Q: What does B2GP-PLYP-D3(BJ)//ωB97X-D3(BJ) give for Cl-atom loss on electron ionization of gaseous WCl2Br3 (products: WClBr3⁺ + Cl + 2 e⁻) (remark: not checked against measurements)?
A: The 0 K thermochemical limit for the reaction is 10.51 eV.

Task: estimate the DFT (r2SCAN) result for an In atom (bonded to 6 O; 3.92 Å from the defect) at an O vacancy (charge 0; the missing O was bonded to 2 In and 1 Ga; nearest metals In at 1.6 Å, In at 1.8 Å, Ga at 2.8 Å, In at 3.2 Å and In at 3.9 Å) in a-In–Ga–Zn–O with cation ratio In:Ga:Zn = 4:1:1 (remark: not checked against measurements; a learned potential made the glass; includes a lasting rearrangement of the glass; with the core hole its sign may differ).
Answer: initial-state In 1s core-level binding energy shift relative to the In average in the defect-free film -0.47 eV and ΔEB(In 1s, initial state) with respect to the same site in the defect-free cell -0.10 eV

Task: estimate the r2SCAN+rVV10//rev-vdW-DF2 result for the reaction CH3CH2CH2* → CH3CH2CH* + H* on Si-terminated Mo3Si(110) (remark: the same calculation in rev-vdW-DF2 missed its lab check).
Answer: reaction barrier measured from the adsorbed reactant 0.98 eV

Task: estimate the r2SCAN+rVV10 result for Si-substituted Pbca Hf0.5Zr0.5O2 (antipolar orthorhombic), Si/(all cations) = 6.25% (+3% biaxial strain relative to the polar phase's (111) plane, lowest-energy orientation for this phase, one Hf15Zr15Si2O64 SQS cell).
Answer: effective coordination number of silicon 4.3, mean bond distance of Si to its bonded neighbours 1.724 Å, effective coordination number of hafnium 6.6, mean bond distance of Hf to its bonded neighbours 2.147 Å, effective coordination number of zirconium 6.6 and mean bond distance of Zr to its bonded neighbours 2.165 Å

Task: estimate the ωB97M-V//ωB97X-D3(BJ) result for the gas-phase dissociative electron attachment e⁻ + Ge(CH2Ph)Cl3 → Ge(CH2Ph)Cl2 + Cl⁻ (remark: not checked against measurements).
Answer: 0 K thermochemical limit for the reaction 0.38 eV

Q: What does harmonic transition-state theory on r2SCAN+rVV10//rev-vdW-DF2 give for W(CH3)Br(a) → WBr(a) + CH3(a) on the tungsten (110) surface (remark: the same calculation in rev-vdW-DF2 missed its lab check on barriers)?
A: The log10 k_fwd (s⁻¹) at 200 °C is 2.6, the log10 k_fwd (s⁻¹) at 300 °C is 4.4, the log10 k_fwd (s⁻¹) at 400 °C is 5.7 and the log10 of the reverse rate coefficient in s⁻¹ per surface site at 300 °C, for unit coverages of the reacting species is 4.9.

Task: estimate the RPBE on r2SCAN geometries result for Cu diffusion by exchange with a vacancy in WC [P-6m2, No. 187] (replacing tungsten, paired with a vacancy on the W sublattice, rich limits from elemental solids or vacancy formation energy falling to zero, secondary compounds ignored) (remark: the same calculation in r2SCAN missed its lab check; diffusion in real samples may be far faster).
Answer: activation energy of diffusion with equilibrium vacancies, W-rich 8.65 eV and activation energy of diffusion with equilibrium vacancies, C-rich 8.24 eV

Task: estimate the r2SCAN+rVV10 result for SiH3 adsorbed on bare Ge(100), with buckled dimers (p(2×2)) (coverage 0.78 per nm², intact) (remark: this method missed its lab check).
Answer: electronic adsorption energy ΔE_ads, exothermic negative -2.39 eV

Q: What does r2SCAN ΔSCF give for a hydroxyl's O at interstitial H (charge -1; with two electrons trapped on metals) in amorphous InGaO_x (In/Ga = 1/5) (remark: a learned potential made the glass; some sites include a lasting rearrangement of the glass; most sites are probably less stable than at charge +1)?
A: The 1σ spread of the O 1s core-level binding-energy shift over 8 sites is 0.39 eV.

Task: estimate the RPBE on r2SCAN geometries result for Si diffusion by exchange with a vacancy in TiN [Fm-3m, No. 225] (replacing titanium, paired with a vacancy on the Ti sublattice, rich limits from elemental solids or vacancy formation energy falling to zero, secondary compounds ignored) (remark: the same calculation in r2SCAN missed its lab check; diffusion in real samples may be far faster).
Answer: activation energy of diffusion with equilibrium vacancies, Ti-rich 4.76 eV and activation energy of diffusion with equilibrium vacancies, N-rich 2.99 eV

Task: estimate the rev-vdW-DF2 result for P(NMe2)3 adsorbed on bare Cu(111) (molecular adsorbate, areal density 1.14 nm⁻²) (remark: the same calculation in r2SCAN+rVV10 missed its lab check).
Answer: electronic adsorption energy ΔE_ads, exothermic negative -1.33 eV

Task: estimate the CCSD(T)//PBE0-D3(BJ) result for the gas-phase reaction AlEt3(SMe2) → AlEt3 + Me2S.
Answer: bond dissociation enthalpy, ΔH_298 74.8 kJ/mol

Task: estimate the r2SCAN+rVV10 result for bilayer PtS2 in antiparallel alignment as it slides from the AbC AcB to the AbC BaC configuration (out-of-plane pressure of 2 GPa, stacking labeled bottom to top, anions in uppercase) (remark: this method missed its lab check).
Answer: FK-model width of a shear domain boundary 2.48 nm

Q: What does DFT (r2SCAN) give for O interstitial in amorphous In-Ga-Zn-O (In:Ga:Zn = 5:1:3) (at a site where it rests at charge 0 as a peroxide ion, with O bonded to Ga at 1.92 Å, In at 2.46 Å, In at 2.61 Å, and O bonded to Zn at 2.11 Å, In at 2.15 Å, Fermi level at the conduction band minimum, against ½O2) (remark: a learned potential made the glass; not checked against measurements, and a related check on crystals missed; one site in one model)?
A: The charged-state formation energy (q = 0) is 0.92 eV and the charged-state formation energy (q = -2) is -0.43 eV.

Task: estimate the ωB97M-V/SMD//B3LYP-D4 with 12 explicit outer waters result for aqueous [Ru(NH2OH)(H2O)5]³⁺ (octahedral, doublet, ligand bound by 1 amine N, protonated at O on N; ligand, in any protonation state: hydroxylamine).
Answer: Σq_IAO(outer H2O) 0.91 e

Q: What does binary-encounter-Bethe (BEB) theory on Hartree-Fock orbitals with an ωB97M-V threshold give for gaseous Sn(NH2) (name: amidotin) (remark: not checked against measurements)?
A: The total cross section for ionization by electron impact at 8 eV is 0.497 Å², the total cross section for ionization by electron impact at 10 eV is 1.13 Å², the total cross section for ionization by electron impact at 12 eV is 1.99 Å², the total cross section for ionization by electron impact at 15 eV is 3.22 Å², the total cross section for ionization by electron impact at 20 eV is 4.81 Å² and the total cross section for ionization by electron impact at 30 eV is 6.60 Å².

Q: What does r2SCAN+rVV10 give for the etch step (*O)3Si(CF3) + HF(g) + H2O(g) → (*O)2SiF(CF3) + *OH + H2O(g) (HF breaking the Si-O back bond, with H2O as the proton's relay) on α-cristobalite SiO2(101) with 4.9 single silanols per nm² (1.63 nm² cell)?
A: The pre-reaction highest occupied energy level of the slab with respect to vacuum is -8.40 eV, the lowest unoccupied orbital energy of the initial slab on the absolute vacuum scale is -1.65 eV, the highest occupied energy level of the slab relative to vacuum after the reaction step and removal of any gaseous product is -7.80 eV and the bottom of the slab's unoccupied states relative to vacuum at the end of the step, with any evolved gas removed is -1.36 eV.

Task: estimate the r2SCAN + T-matrix and Boltzmann transport result for Ga at the Be position (Ga_Be) in wurtzite BeO [P63mc, No. 186] (defect charge +1, conc. 1E20 cm-3, w/o free-carrier scattering, directional avg.) (remark: this method missed its lab check on dopants that give free carriers; the defect's scattering is probably a little low).
Answer: relative lowering of the 300 K lattice thermal conductivity 51 % and increase in inverse thermal conductivity at room temperature 3.0 m K/kW

Q: What does rev-vdW-DF2 give for the W_5 cluster on a 1T-HfS2 monolayer (without surface reaction) (remark: the same calculation in r2SCAN+rVV10 missed its lab check; rests on an intact structure that is metastable against reacting with the surface; the flat form isn't level)?
A: The energy of the heaped or upright form less the flat-lying form is -2.03 eV.

Task: estimate the ωB97X-D3(BJ) result for gaseous AuI2⁺ (triplet, cation of: gold diiodide) (remark: a ground state's spin is unsure).
Answer: zero point energy (ZPE) 0.028 eV

Q: What does r2SCAN+rVV10 give for P42/nmc-phase ZrO2 whose cation sites are 6.25% Co and whose O sites are 3.12% vacant, the vacancies compensating the dopant (fully relaxed, single Zr30Co2O62 SQS)?
A: The V per cation is 33.32 Å3 and the total magnetization of the cell, spin only, initialized ferromagnetically is 6 μ_B.

Q: What does DFT (r2SCAN) give for As at the S position (As_S) in zinc-blende ZnS?
A: The d_min(As–Zn), q = 0 is 2.36 Å and the off-center displacement of As (charge state 0) is 0.05 Å.

Q: What does DFT (r2SCAN) give for N on O's site in a stack of amorphous HfO2 between Pt(111) electrodes (0.9 Å from the terminating plane of the electrode at interface 1, local bonding 2 Hf + 1 Pt, density per area 9.9×10¹³ cm⁻²) (remark: one site in one model; the defect moves or rebonds away from this site)?
A: The number of electrons donated to the metal gate by the defect, Bader partitioning is -0.08, the distance from the N atom to its nearest bonded neighbour, Pt is 1.96 Å and the net atomic charge of N from Bader analysis is -0.93 e.

Task: estimate the ωB97M-V/SMD//B3LYP-D4 with no outer waters result for aqueous [In(C3H6NO2)(H2O)4]²⁺ (octahedral, singlet, ligand bound by 1 amine N and 1 carboxyl O; ligand, in any protonation state: L-alaninate).
Answer: ε_HOMO -10.361 eV, lowest virtual orbital energy εL (possibly a diffuse state) -0.005 eV, continuum solvation energy -1056.4 kJ/mol and dipole moment (origin at the center of mass) 21.09 D